crystal	symmetry	functional	D_calc [g cm⁻³]	average nearest-neighbor distance ⟨d_NN⟩ [Å]	cell parameter a [Å]	lattice parameter b [Å]	c-axis length [Å]	average Ga-site bond length (12 nearest neighbors) [Å]
Ga9Mo2Ti	No. 69	DFT-r2SCAN	7.993	2.634	5.300	8.534	15.93	2.778